Simulation summary

According to hybrid DFT (HSE06), the O-site N dopant in amorphous InGaZnO (In/Ga/Zn = 10/1/1) (O site originally coordinated by Zn (2.03 Å) and three In (2.13, 2.16 and 2.37 Å)) (remark: a learned potential made the glass; not checked against measurements, and a related check on crystals missed; a single hole may be bound too weakly; one site in one model; includes a lasting rearrangement of the glass) has an effective correlation energy U of -0.44 eV.
At the PBEsol on r2SCAN+rVV10 geometries level, La_Hf–V_O pair at the 180° (010) DW in polar o-phase HfO2 (Pca2_1) (with tetragonal displacements inverted across the wall and no slip of the polar layers, giving local Pbca order, defect associate of charge +1 occupying (0, 0, 0) and (-0.25, -0.25, -0.25) in reduced coordinates of the nonpolar parent, 3-fold coordinated oxygen site, 53 Å² of wall per associate) (remark: not checked against measurements; the defect changes its form as the wall passes; a layer can be half reversed, so the wall's places are only nominal; uncorrected for its images' field, which can attract the wall) shows a binding energy to the wall (positive if they attract) of -0.019 eV.
At the DFT (r2SCAN) level, an In atom (bonded to 5 O and 1 H; to 5 O without the defect; 1.91 Å from the defect) at interstitial H (charge -1; as H on metal; nearest metals Ga at 1.6 Å, In at 1.9 Å, Ga at 2.7 Å, Zn at 3.1 Å and Ga at 3.2 Å) in a-In–Ga–Zn–O with cation ratio In:Ga:Zn = 2:2:1 (remark: not checked against measurements; a learned potential made the glass; usually not the lowest form at this charge; without the cell's charged background, about 0.2 eV higher per unit of positive charge; with the core hole its sign may differ) shows an initial-state In 1s binding-energy shift (relative to its element's mean in the defect-free film) of -0.12 eV and an initial-state In 1s binding-energy shift (relative to the same atom without the defect) of -0.33 eV.
According to r2SCAN+rVV10, Pca2₁ HfO2 with 12.5% Gd on cation sites, compensated by vacancies on 3.12% of O sites ((001) thin film under +2% biaxial strain, one quasirandom Hf28Gd4O62 supercell) (remark: not checked against measurements) has a mean static permittivity (at fixed strain) of 24.3, a static permittivity normal to the film (at fixed strain) of 27.0, a mean optical permittivity of 4.60, a static permittivity along the long axis a (at fixed strain) of 20.5, a static permittivity along b (at fixed strain) of 25.5 and a static permittivity along the polar axis c (at fixed strain) of 27.0.
At the DFT (r2SCAN) level, Si3Ge (P-4m2) with Ga on 6.25% of the Ge sites (7.5×10²⁰ cm⁻³) (ordered alloy, periodic array of neutral dopants, at the undoped r2SCAN lattice, no spin-orbit coupling) (remark: the same calculation in HSE06 missed its lab check) shows an optical effective mass of the holes of 0.345 m_e and a unscreened plasma energy of 1.74 eV.
According to transition-state theory on r2SCAN-D4//ωB97M-V, the gas-phase reaction Hf(OMe)3(OEt) → HfH(OMe)3 + MeCHO (remark: not checked against measurements; the saddle lies below the separated products) has a log10 of the high-pressure rate constant in s⁻¹ (200 °C) of -8.7, a log10 of the high-pressure rate constant in s⁻¹ (300 °C) of -4.8 and a log10 of the high-pressure rate constant in s⁻¹ (400 °C) of -2.0.
At the rev-vdW-DF2 level, the reaction H2* → 2 H* on Mo(110) precovered with 8.9 Cl per nm² (1.12 nm² cell) (remark: not checked against measurements; the layer rearranges into a higher form than its reference, and a lower one may exist) shows a reaction energy (each species adsorbed separately) of -0.35 eV.
At the ωB97X-D3(BJ) level, the reactant complex of the gas-phase reaction Ru(C6H6)(chd) + Si(O)(OSiH3)3 → Ru(cyclo[CH2CHCHCHCHCH])(C6H6) + Si(OH)(OSiH3)3 (doublet; second reactant: a molecular model of a non-bridging oxygen, which is an Si-O radical; surface modeled: silica; chd: 1,3-cyclohexadiene) shows an entropy at 298 K and 1 bar relative to the separated reactants of -201.6 J/(mol K), a Ru-O distance (additional bond between the two reactants) of 2.00 Å, a Ru-O Mayer bond order (additional bond between the two reactants) of 0.46, a total Hirshfeld charge on the first reactant's atoms of 0.47 e and a net spin population on the first reactant's atoms of 0.96.
According to HSE06 on r2SCAN geometries, an In atom (bonded to 5 O at 2.08 to 2.27 Å) in a-InGaZnO4 at a low density of 4.75 g/cm³ (non-defective cell, melt-quench realization 8) (remark: such values missed their lab check, which had only other elements; a learned potential made the glass) has a quadrupole coupling C_Q of ¹¹⁵In of -167 MHz.
At the PBE0-D3(BJ) level, the gas-phase reaction InMeF2 → InF2 + Me (remark: not checked against measurements) shows a bond dissociation enthalpy at 298 K of 258.5 kJ/mol and a reaction entropy at 298 K and 1 bar of 153 J/(mol K).
According to transition-state theory on rev-vdW-DF2//r2SCAN+rVV10 (no better than guessing on published processes), the initial uptake of (cyclopentadienyl)tris(dimethylamido)hafnium after the inhibitor acetylacetone (enol) (100 Pa; a full layer wherever it stays) on clean Cu(111) compared with amorphous SiO2 with an OH density of 4.1 nm⁻² (at 10 Pa precursor) (remark: this method missed its lab check on sticking probabilities; first steps on ideal surfaces, not a film's selectivity; one patch of a glass that a learned potential made; the slab has a lower form; this approach missed its lab check on selectivity; uptake on Cu(111) is rough) has a log10 of the uptake rate on Cu(111) over that on SiO2 (150 °C) of -1.6, a log10 of the uptake rate on Cu(111) over that on SiO2 (250 °C) of -2.5 and a log10 of the uptake rate on Cu(111) over that on SiO2 (350 °C) of -3.1.
At the r2SCAN+rVV10 level, the band of the N-H stretch of hydrogen-bonded NH2 bonded to Al (one mode per cell) at the reacting site after the step N-H* + SiMe3(NMe2) → N-SiMe3* + HNMe2 on (10-10) surface of AlN with one NH2 group bonded to each outermost aluminum and one hydrogen atom to each outermost nitrogen (0.9 nm² supercell) (remark: the product may have lower forms) shows a harmonic wavenumber of 3439 cm-1 and a harmonic wavenumber with D in place of H of 2496 cm-1.
According to hybrid DFT (HSE06), polar orthorhombic (space group No. 29) Hf0.5Zr0.5O2 co-substituted with Gd (12.5% of cation sites) and Ti (6.25% of cation sites) plus compensating O-site vacancies (3.12% of O sites) (σ = 0, Hf13Zr13Gd4Ti2O62 SQS (one configuration), monodomain, direction 1 = longest axis, direction 3 = +P defined from the fluorite structure) (remark: not checked against measurements; the polar phase is strongly distorted) has a piezoelectric constant e33 of -0.59 C/m², a piezoelectric constant e31 of -0.84 C/m², a piezoelectric constant e32 of -0.55 C/m², a piezoelectric constant e15 of 0.02 C/m² and a piezoelectric constant e24 of 0.65 C/m².
At the LAK ΔSCF on r2SCAN geometries level, a hydroxyl's O at interstitial H (charge -1; with two electrons trapped on metals) in amorphous In-Ga oxide (In:Ga = 1:1) (remark: a learned potential made the glass; some sites may ionize in a larger cell; some sites aren't minima in HSE06; most sites include a lasting rearrangement of the glass; most sites are probably less stable than at charge +1) shows a scatter (1σ) of the core-level O 1s binding-energy shift (over 16 sites) of 0.55 eV.
At the r2SCAN+rVV10 level, the band of the antisymmetric Mo-F stretch of F bonded to Mo (mixed with the torsion of NH2 bonded to Si; the lower in wavenumber of 2 such; one mode per cell) at the reacting site after the step N-MoF5* + NH3 → N-MoF4(NH2)* + HF (earlier: MoF6 binds at N-H and loses F as HF; one surface proton had also moved) on β-Si3N4(0001) with 6.0 NH2 and 6.0 NH per nm² (1.5 nm² cell) (remark: the product may have lower forms) shows a mean length of the stretching bonds of 1.973 Å and a Cartesian force constant between the bond's two atoms (along the bond) of 10.5 eV/Å².
At the ωB97M-V/SMD//B3LYP-D4 with no outer waters level, the water-solvated [Zr(CO3)(OH)2(H2O)3] complex (pentagonal bipyramidal, singlet, ligand bound by 2 O; ligand, in any protonation state: carbonate) shows a Wiberg bond order from Zr to the ligand's O of 0.48, a lowest Wiberg bond order from Zr to hydroxide of 0.82, a highest Wiberg bond order from Zr to hydroxide of 0.90, a lowest Wiberg bond order from Zr to water of 0.28 and a highest Wiberg bond order from Zr to water of 0.31.